Formula & Case & Functional & Remark & ¹⁷O quadrupole coupling C_Q (eQV_zz/h) [MHz] \\
\hline
low-density amorphous InGaZnO$_{4}$ (5.24 g/cm³) & O atom (bonded to 3 In; 3.34 Å from the defect) at interstitial H (charge -1; as H on metal; nearest metals Ga at 1.6 Å, Zn at 1.7 Å, In at 3.3 Å, Ga at 3.4 Å and In at 3.4 Å) & LAK on r2SCAN geometries & such values missed their lab check; a learned potential made the glass; usually not the lowest form at this charge & 4.43 \\